Computed values

- graphite (0001), one impact of a neutral 5 eV Ar atom, incident at 45° from the normal, on a line that passes 2.00 Å from C at the top and 1.01 Å from C at the top, slab at 0 K, depths below the host's highest atom, negative above it: r²SCAN molecular dynamics (remark: one trajectory, not a mean) depth of the incident particle at 1.3 fs -3.48 Å, depth of the incident particle at 15.6 fs -2.98 Å, depth of the incident particle at 28.6 fs -2.55 Å, depth of the incident particle at 44.2 fs -2.14 Å, depth of the incident particle at 52 fs -2.03 Å, depth of the incident particle at 62.4 fs -2.01 Å
- bare monoclinic HfO2(-111), one impact of a neutral 25 eV H atom, incident along the normal, on a line that passes 0.80 Å from O 1.2 Å below the top and 1.59 Å from Hf 1.2 Å below the top, slab at 0 K, at the moment of the greatest force on the projectile: r²SCAN molecular dynamics (remark: the slab is thin for this impact; one trajectory, not a mean) height of the topmost host atom minus that of the projectile 8.15 Å
- bare Pt(111), one impact of a neutral 14.3 eV Xe atom, incident at 45° from the normal, on a line that passes 1.37 Å from Pt at the top and 0.74 Å from Pt at the top, slab at 0 K, depths below the host's highest atom, negative above it: r²SCAN molecular dynamics (remark: one trajectory, not a mean) depth of the incident particle at 83.8 fs -1.86 Å, depth of the incident particle at 91.5 fs -1.80 Å, depth of the incident particle at 147.8 fs -2.28 Å, depth of the incident particle at 202.4 fs -3.14 Å, depth of the incident particle at 238.6 fs -3.74 Å, depth of the incident particle at 293 fs -4.65 Å
- clean Si(100) surface with the p(2×2) buckled-dimer reconstruction, one impact of a neutral 5 eV H atom, incident along the normal, on a line that passes 1.79 Å from Si at the top and 0.84 Å from Si 1.4 Å below the top, slab at 0 K, at the moment of the greatest force on the projectile: r²SCAN molecular dynamics (remark: the slab is thin for this impact; one trajectory, not a mean) height of the topmost host atom minus that of the projectile 4.89 Å
- clean W(100) surface, one impact of a neutral 8 eV He atom, incident along the normal, on a line that passes 1.63 Å from W at the top and 1.06 Å from W 1.5 Å below the top, slab at 0 K, depths below the host's highest atom, negative above it: r²SCAN molecular dynamics (remark: one trajectory, not a mean) depth of the incident particle at 23.4 fs 0.54 Å, depth of the incident particle at 26.6 fs 0.64 Å, depth of the incident particle at 39.5 fs -0.01 Å, depth of the incident particle at 48.3 fs -1.23 Å, depth of the incident particle at 52 fs -1.86 Å, depth of the incident particle at 59.2 fs -3.12 Å
- initially bare Cu(111), after adding 9.1 Cl per nm², one impact of a neutral 25 eV Ar atom, incident along the normal, aimed at a point 0.1 Å from the middle of the widest gap between the top atoms, on a line that passes 0.09 Å from Cu 0.5 Å below the top and 1.39 Å from Cu 2.5 Å below the top, slab at 0 K, depths below the host's highest atom, negative above it: r²SCAN molecular dynamics (remark: one trajectory, not a mean) depth of the incident particle at 1.2 fs -3.49 Å, depth of the incident particle at 7.1 fs -2.84 Å, depth of the incident particle at 13 fs -2.19 Å, depth of the incident particle at 19 fs -1.54 Å, depth of the incident particle at 25.5 fs -0.91 Å, depth of the incident particle at 28.3 fs -0.75 Å
- a-SiO₂ surface at a free OH coverage of 1.4 per nm², one impact of a neutral 25 eV Ar atom, incident along the normal, on a line that passes 0.34 Å from O 0.6 Å below the top and 1.46 Å from Si 1.2 Å below the top, slab at 0 K, depths below the host's highest atom, negative above it: r²SCAN molecular dynamics (remark: one trajectory, not a mean; a learned potential made the glass) depth of the incident particle at 49.4 fs 0.37 Å, depth of the incident particle at 67.4 fs 0.74 Å, depth of the incident particle at 100.4 fs 1.38 Å, depth of the incident particle at 148.4 fs 2.23 Å, depth of the incident particle at 262.4 fs 1.63 Å, depth of the incident particle at 329.9 fs 0.58 Å